At the PET-MAD-S 1.6+D3(BJ) (machine-learned potential) level, neutral interstitial Bi (Bi_i) in Bi2SbSe3 (space group P-3m1) (36-atom cell, μi = μi(pure element)) shows a formation energy of 1.90 eV.
At the TM level, a neutral Ir vacancy (next to 12 Ir) in Ir3Pt (space group P4/mmm) (48-atom cell, Ir-rich) (remark: doubtful: it includes the strain energy of another functional's geometry) shows a formation energy of 2.35 eV.
According to PET-OMAD-S (machine-learned potential), the neutral Ga vacancy (V_Ga) (8-fold site) in Ga3AgAu4Ca2 (space group P-4m2) (30-atom cell, μi = μi(pure element)) has a formation energy of 1.38 eV.
According to rVV10, neutral interstitial Ni (Ni_i) in Ni3RhSe8 (space group P-3m1) (36-atom cell, μi = μi(pure element)) has a formation energy of 0.04 eV.
At the HSE06 level, a neutral Sn vacancy in PbSn2S2Se (space group P21) (24-atom cell, from the pure elements) (remark: doubtful: it includes the strain energy of another functional's geometry) shows a formation energy of 0.40 eV.
At the PET-MAD-S 1.6 (machine-learned potential) level, the neutral In vacancy (V_In) in In2Ag5Au (space group Pbam) (32-atom cell, μi = μi(pure element)) shows a formation energy of 1.05 eV.
According to SevenNet-l3i5 (machine-learned potential), a neutral Mn vacancy in CrMn2Al (space group P4/mmm) (32-atom cell, from the pure elements) has a formation energy of 1.89 eV.
According to r2SCAN+rVV10, the neutral Ba vacancy (V_Ba) (6-fold site) in Ta2Ba2O7 (space group Cmcm) (44-atom cell, μi = μi(pure element)) has a formation energy of 11.51 eV.
According to HSE06, the neutral Pt vacancy (V_Pt) in PtRh3 (space group P6_3/mmc) (24-atom supercell, Pt-rich conditions) (remark: doubtful: it includes the strain energy of another functional's geometry) has a formation energy of 1.19 eV.
According to HSE06, the neutral Sb vacancy (V_Sb) in ordered InAs0.6Sb0.4 (space group C2/m) (30-atom cell, μi = μi(pure element)) (remark: doubtful: it includes the strain energy of another functional's geometry) has a formation energy of -0.26 eV.
According to vdW-DF2, the neutral Si vacancy (V_Si) (site 6 of 6) in ordered Sn0.3Ge0.1Si0.6 (space group Cm) (30-atom cell, μi = μi(pure element)) (remark: doubtful: it includes the strain energy of another functional's geometry) has a formation energy of 0.48 eV.
According to r²SCAN, the neutral Ga vacancy (V_Ga) (next to 1 Ga, 2 Ir and 2 Rh) in Ga4Rh3IrLa2 (space group P-4m2) (30-atom cell, μi = μi(pure element)) (remark: doubtful) has a formation energy of 2.55 eV.
According to r²SCAN, the neutral N vacancy (V_N) (next to 1 Nb, 1 Ta and 4 Ti) in Nb2TaTiN4 (space group P4mm) (32-atom cell, μi = μi(pure element)) has a formation energy of 2.66 eV.
According to rev-vdW-DF2, the neutral Ba vacancy (V_Ba) (8-fold site) in BiBa2 (space group I4/mmm) (30-atom supercell, Bi-rich conditions) (remark: doubtful: it includes the strain energy of another functional's geometry) has a formation energy of -0.84 eV.
At the HSE06 level, a neutral Cu-on-Al antisite defect (Cu_Al) (next to 11 Al, 2 Cu and 2 Pt) in Al8CuPt2Ir (space group C222) (36-atom cell, μi = μi(pure element)) (remark: doubtful: it includes the strain energy of another functional's geometry) shows a formation energy of 0.48 eV.
At the HSE06 level, a neutral Mg-on-Ba antisite defect (Mg_Ba) (13-fold site) in InMgBa4 (space group P4/mmm) (24-atom cell, μi = μi(pure element)) (remark: doubtful: it includes the strain energy of another functional's geometry) shows a formation energy of 0.83 eV.
At the SevenNet-0 (machine-learned potential) level, the neutral Hf vacancy (Vac_Hf) in CoV3Hf2 (space group R-3m) (24-atom cell, μi = μi(pure element)) shows a formation energy of 3.05 eV.
At the r²SCAN level, the neutral Pd vacancy (V_Pd) in SnPdPt6 (space group P4/mmm) (32-atom cell, μi = μi(pure element)) shows a formation energy of 0.89 eV.
According to PET-OMat-S (machine-learned potential), a neutral H interstitial in HfSeTe (space group C2/m) (36-atom cell, from the pure elements) (remark: doubtful: it includes the strain energy of another functional's geometry) has a formation energy of 0.79 eV.
At the LDA level, a neutral Ta-on-W antisite defect (Ta_W) in W2TaHfSi2 (space group Fmm2) (36-atom cell, μi = μi(pure element)) (remark: doubtful: it includes the strain energy of another functional's geometry) shows a formation energy of -0.76 eV.
At the r²SCAN level, a neutral Sn-on-Pd antisite defect (Sn_Pd) (site 3 of 4) in BiSn2Pd9 (space group P4/mmm) (24-atom cell, μi = μi(pure element)) shows a formation energy of 1.90 eV.
According to r²SCAN, a neutral Zn vacancy (site 2 of 2) in Rh4CuZn3 (space group I4/mmm) (32-atom cell, from the pure elements) has a formation energy of 2.89 eV.
According to HSE06, the neutral Ga vacancy (V_Ga) in Ga2Zn4Ba3 (space group C2/m) (27-atom cell, μi = μi(pure element)) (remark: doubtful: it includes the strain energy of another functional's geometry) has a formation energy of 0.96 eV.
According to PET-OMat-S (machine-learned potential), a neutral Zn vacancy (site 3 of 3) in La2Zn4SnGe3 (space group P-4m2) (30-atom cell, from the pure elements) has a formation energy of -0.35 eV.
According to vdW-DF-C09, a neutral Mn-on-Au antisite (site 3 of 4) in MnAu9Ag2 (space group P4/mmm) (24-atom cell, from the pure elements) (remark: not the ground state; doubtful: it includes the strain energy of another functional's geometry) has a formation energy of 0.24 eV.
At the BEEF-vdW level, the neutral Cu vacancy (V_Cu) (site 2 of 7) in Cu13Pd2 (space group P-1) (30-atom supercell, Cu-rich conditions) (remark: doubtful: it includes the strain energy of another functional's geometry) shows a formation energy of 0.73 eV.
At the PET-OMat-S (machine-learned potential) level, a neutral Ag-on-Mo antisite defect (Ag_Mo) (site 3 of 3) in AgMo7 (space group P4/mmm) (32-atom supercell, Ag-rich conditions) shows a formation energy of 1.89 eV.
At the vdW-DF3-opt1 level, a neutral Cu-on-Sn antisite in Pd2CuSn (space group P4/mmm) (32-atom cell, from the pure elements) (remark: doubtful: it includes the strain energy of another functional's geometry) shows a formation energy of 0.57 eV.
At the r²SCAN level, the neutral Sc vacancy (V_Sc) in Hf4ScN4 (space group I4/m) (36-atom cell, μi = μi(pure element)) shows a formation energy of 2.50 eV.
According to r2SCAN+rVV10, a neutral Se-on-Cd antisite defect (Se_Cd) (site 3 of 3) in ordered CdS0.8Se0.2 (space group R-3m) (30-atom cell, μi = μi(pure element)) (remark: doubtful: it includes the strain energy of another functional's geometry) has a formation energy of 2.40 eV.
According to PBEsol, the neutral Zn vacancy (V_Zn) (site 1 of 2) in Zn2AgMg (space group I-4m2) (32-atom cell, μi = μi(pure element)) has a formation energy of 0.77 eV.
According to r2SCAN+SOC, the neutral W vacancy (V_W) in ordered W0.5Mo0.5Si0.5Ge1.5 (space group Cm) (36-atom cell, μi = μi(pure element)) (remark: doubtful: it includes the strain energy of another functional's geometry) has a formation energy of 1.85 eV.